Within rVV10, a chromium-for-hafnium substitution (Cr_Hf) in hafnium triselenide [No. 11] (1 in 8) is found to have a density of states within about 0.4 eV of the Fermi energy of 0.153 states/eV per atom, a spin polarization near the Fermi level of 8.94 %, a net magnetic moment of the simulation cell (spin only) of 2.024 μ_B and a largest atomic spin magnetic moment of 2.336 μ_B.

Within r2SCAN, Hf4TaSSe9 [P1] is found to have a density of states within about 0.4 eV of the Fermi energy of 0.251 states/eV per atom.

Within PBEsol, Tl substituting for Al (13-fold site) in MnNi2Al3 [P4/mmm] (1 in 12) is found to have a density of states within about 0.4 eV of the Fermi energy of 0.485 states/eV per atom, a spin polarization near the Fermi level of -10.84 %, a net magnetic moment of the simulation cell (spin only) of 8.579 μ_B and a largest atomic spin magnetic moment of 2.236 μ_B.

Fe3CuSb12 [R-3] was studied in r2SCAN, where its density of states within about 0.4 eV of the Fermi energy equals 0.399 states/eV per atom, its spin polarization near the Fermi level equals -57.85 % and its largest atomic spin magnetic moment equals 0.639 μ_B.

Within PBEsol, a neutral native magnesium interstitial (Mg_i) in MgPd5Bi [No. 123] (28-atom cell) is found to have a density of states within about 0.4 eV of the Fermi energy of 0.363 states/eV per atom.

Re substituting for W in delta-WN [P-6m2] (1 in 18) was studied in r2SCAN+SOC, where its density of states within about 0.4 eV of the Fermi energy equals 0.409 states/eV per atom.

A bismuth-for-germanium substitution (Bi_Ge) in dinickel germanide [No. 194] (1 in 12) was studied in r2SCAN+SOC, where its density of states within about 0.4 eV of the Fermi energy equals 0.569 states/eV per atom.

Within r2SCAN, a neutral vacant titanium site (Va_Ti) (site 2 of 2) in TiNbC [No. 160] (24-atom cell) is found to have a density of states within about 0.4 eV of the Fermi energy of 0.587 states/eV per atom.

A neutral Hf vacancy (next to 3 Hf, 1 Nb and 12 V) in Hf3NbV8 [Cm] (36-atom cell) was studied in r2SCAN+rVV10+SOC, where its density of states within about 0.4 eV of the Fermi energy equals 1.395 states/eV per atom.

The neutral boron interstitial (B_i) in ScPd14Zn [No. 123] (32-atom cell) was studied in PBEsol, where its density of states within about 0.4 eV of the Fermi energy equals 0.953 states/eV per atom.

RuSnPb [Ima2] was studied in LDA+SOC, where its density of states within about 0.4 eV of the Fermi energy equals 0.731 states/eV per atom.

Within SOGGA11, Zr3Co8In [No. 156] is found to have a density of states within about 0.4 eV of the Fermi energy of 1.329 states/eV per atom, a spin polarization near the Fermi level of -15.66 % and a largest atomic spin magnetic moment of 0.541 μ_B.

Within HSE06, Zr3Pt4 [No. 148] is found to have a density of states within about 0.4 eV of the Fermi energy of 0.427 states/eV per atom.

Within AM05, a neutral gold-on-palladium antisite (Au_Pd) in ScPdAuZn [No. 216] (32-atom cell) is found to have a density of states within about 0.4 eV of the Fermi energy of 0.482 states/eV per atom.

Within r2SCAN+D3(BJ)-ATM, Mg2Pt2ZnIn [P-4m2] (remark: doubtful) is found to have a density of states within about 0.4 eV of the Fermi energy of 0.385 states/eV per atom and an enthalpy of mixing ΔH_mix from the F-43m end members MgPtIn and MgPtZn of 25.86 meV/atom.

Within PBEsol, a platinum-for-copper substitution (Pt_Cu) in B2 PdCu [No. 221] (1 in 16) (remark: doubtful) is found to have a density of states within about 0.4 eV of the Fermi energy of 1.008 states/eV per atom.

A neutral aluminum-on-silver antisite (Al_Ag) in Ag2CuAl2 [No. 166] (35-atom cell) was studied in SOGGA, where its density of states within about 0.4 eV of the Fermi energy equals 0.309 states/eV per atom.

Within rev-vdW-DF2, a zirconium-for-tungsten substitution (Zr_W) (site 1 of 3) in TaNbW4Mo2 [No. 115] (25% Zr) is found to have a density of states within about 0.4 eV of the Fermi energy of 0.734 states/eV per atom.

A neutral vacant gallium site (Va_Ga) in SrCuGaSi2 [No. 119] (25-atom cell) was studied in r2SCAN-L, where its density of states within about 0.4 eV of the Fermi energy equals 0.261 states/eV per atom.

ScCoP [P31m] was studied in rMS-RPBEl, where its density of states within about 0.4 eV of the Fermi energy equals 0.399 states/eV per atom, its spin polarization near the Fermi level equals -37.21 % and its largest atomic spin magnetic moment equals 1.074 μ_B.

A lead-for-arsenic substitution (Pb_As) (5-fold site) in LaIrPdAs2 [No. 129] (1 in 16) was studied in PBEsol (remark: doubtful: the differences between the cells may be largely numerical noise or rounding), where its density of states within about 0.4 eV of the Fermi energy equals 0.449 states/eV per atom.

Within PBEsol, RuRh5Ni2 [No. 139] is found to have a density of states within about 0.4 eV of the Fermi energy of 1.521 states/eV per atom, a spin polarization near the Fermi level of -0.69 % and a largest atomic spin magnetic moment of 0.645 μ_B.

Within r2SCAN, the neutral carbon interstitial (C_i) in Ti4ZnN2 [No. 63] (42-atom cell) is found to have a density of states within about 0.4 eV of the Fermi energy of 0.421 states/eV per atom.

CoMg8 [No. 189] was studied in r2SCAN-L, where its density of states within about 0.4 eV of the Fermi energy equals 0.568 states/eV per atom.